DFT results

According to r2SCAN+rVV10 with HSE06 band edges, oxygen on the phosphorus site in CdInPSe in R3m, No. 160 (in the growth that favours it most) has a defect formation energy at the valence band maximum (q = +1) of 0.80 eV, a defect formation energy at the valence band maximum (q = 0) of 2.03 eV and a defect formation energy at the valence band maximum (q = -1) of 3.58 eV.